First-principles data

We ran r2SCAN with HSE06 band edges on a nitrogen vacancy (VN) in Ga$_3$AlN$_4$ (Cm) (2a site (0.44, 0, 0.77), most favorable growth conditions for the defect) and found that its formation energy with Fermi level in mid gap is 1.54 eV. We ran r²SCAN on Mo2GaC MAX phase (P63/mmc) and found that its nearest neighbours (Mo–C) is 2.11 Å and its nearest neighbours (Mo–Ga) is 2.75 Å. When a (011) slab of Ba$_3$Si$_2$B$_6$O$_{16}$ (P$\bar{1}$) (top layer O, then BO$_2$) is calculated with r²SCAN, the outer atoms move out from slab middle (O) is -0.19 Å. When a dilute Sn impurity in δ-Ni$_2$Si is calculated with r²SCAN (remark: it replaces Si), the heat of solution at saturation is 0.95 eV and the change of volume is 9.2 Å³ per solute atom. When a dilute Ga impurity in orthorhombic NiGe (Pnma) is calculated with r²SCAN (remark: it replaces Ge), the heat of solution at saturation is 0.05 eV and the change of volume is -0.8 Å³ per solute atom. We ran HSE06 on a substitutionally disordered alloy of Ta$_2$V$_{0.25}$Ni$_{0.75}$O$_6$ (P4$_2$/mnm) and found that its calculated band gap is 1.59 eV. When interstitial gallium (Ga$_\text{i}$) in Sr$_3$Ga$_4$O$_9$ (P$\bar{1}$) is calculated with r2SCAN with HSE06 band edges (remark: further charges may be stable), the zero phonon line (electron capture at charge +2) is 2.40 eV, the relaxation energy (electron capture at charge +2) is 1.15 eV, the mean phonon energy (electron capture at charge +2) is 47 meV, the lower bound on the Huang Rhys factor (electron capture at charge +2) is 24.5, the classical barrier to nonradiative capture (electron capture at charge +2) is 0.34 eV and the emission peak if radiative (electron capture at charge +2) is 1.25 eV. We ran r²SCAN on a (10$\bar{1}$1) slab of D019 Ni$_3$Sn (top layer 2 Ni, then NiSn) and found that its outer atoms move out from slab middle (Ni) is -0.23 Å. When a (010) slab of Ca$_4$Ti$_4$O$_{11}$ (P1) (top layer O, then Ca) is calculated with r²SCAN, the work function is 2.94 eV. When titanium replacing tantalum (TiTa) in CsBa$_2$Ta$_3$O$_{10}$ (P4/mmm) (Wyckoff position 1d (0.5, 0.5, 0.5), growth conditions most favorable for the defect) is calculated with r2SCAN with HSE06 band edges (remark: further charges may be stable), the formation energy with Fermi level in mid gap is 0.53 eV. We ran HSE06 on nitrogen replacing oxygen (NO) in CaBi$_2$O$_4$ (C2/c) (8f site at (0.22, 0.18, 0.16)) and found that its transition level above valence band (+1/0) is 1.17 eV, its transition level below conduction band (+1/0) is 2.50 eV, its transition level above valence band (0/-1) is 1.61 eV and its transition level below conduction band (0/-1) is 2.06 eV. When a sulfur vacancy (VS) in Tb$_2$Ti$_2$O$_5$S$_2$ (I4/mmm) is calculated with r2SCAN with HSE06 band edges (remark: further charges may be stable; 4f levels left out), the transition level above valence band (+2/+1) is 1.85 eV, the transition level below conduction band (+2/+1) is 0.04 eV and the transition level below conduction band (+1/0) is 0.01 eV. We ran r2SCAN+rVV10 on a (001) slab of GeTe (Pnma) (top layer Ge, then 2 Te) and found that its surface energy is 0.34 J/m². When a (110) slab of Al$_2$GeSe (I$\bar{4}$2d) (top layer Al$_2$GeSe, then Al$_2$GeSe) is calculated with r²SCAN, the outer atoms move out from slab middle (Se) is 0.01 Å and the outer atoms move out from slab middle (Ge) is 0.44 Å. When a (100) slab of C15 ScNi$_2$ (top layer a half layer of Ni, then Sc) is calculated with r²SCAN, the outer atoms move out from slab middle (Ni) is -0.21 Å. We ran HSE06 on the magnesium-fluorine pair (Mg$_\text{Si}$–F$_\text{i}$) in 4H-SiC (P6$_3$mc) and found that its transition level above valence band (+1/0) is 0.46 eV, its transition level below conduction band (+1/0) is 2.68 eV, its transition level above valence band (0/-1) is 1.09 eV, its transition level below conduction band (0/-1) is 2.05 eV, its transition level above valence band (-1/-3) is 2.31 eV and its transition level below conduction band (-1/-3) is 0.83 eV. When a (100) slab of γ-CuCl (top layer a half layer of Cu, then Cl) is calculated with r²SCAN, the tensile surface stress averaged over directions is 0.1 N/m. When a (01$\bar{1}$2) slab of Sm$_2$Co$_5$Ga$_2$ (R$\bar{3}$m) (top layer Ga, then 2 Co and, on the other side, top layer Sm, then 2 Co) is calculated with r²SCAN, the mean surface energy is 1.53 J/m² and the mean tensile surface stress averaged over directions is 1.6 N/m. When a (001) slab of RbInP$_2$O$_7$ (P2$_1$/c) (top layer a half layer of O, then O) is calculated with r²SCAN, the filled surface states above valence top is 0.44 eV, the empty surface states below conduction bottom is 0.54 eV and the tensile surface stress averaged over directions is 0.9 N/m. We ran DD-RSH-CAM on interstitial Pr in Pr4Ga2O9 (P21/c) (remark: further charges may be stable; 4f levels left out) and found that its transition level above valence band (+3/+1) is 5.22 eV and its transition level below conduction band (+3/+1) is 1.44 eV. We ran r²SCAN on a (100) slab of Sr$_2$PdIrO$_6$ (C2/m) (top layer Sr, then O) (remark: The ionisation energy lies outside the usual range, so it may be wrong) and found that its tensile surface stress averaged over directions is -1.0 N/m. We ran HSE06 on the (110) surface of AgInSeS (Cc) (ending in S over In, S and In, from the bulk band edges) and found that its electron affinity is 5.15 eV. We ran r2SCAN with HSE06 band edges on a silicon-on-beryllium antisite (SiBe) in barylite-1O (BaBe$_2$Si$_2$O$_7$) (remark: further charges may be stable) and found that its emission width at 300 K (hole capture at charge 0) is 1.06 eV. When nitrogen replacing selenium (NSe) in HgZn$_2$Se$_3$ (Cc) (4a (0.14, 0.26, 0.87)) is calculated with r2SCAN+rVV10 with HSE06 band edges, the transition level above valence band (0/-1) is 0.04 eV and the transition level below conduction band (0/-1) is 1.40 eV.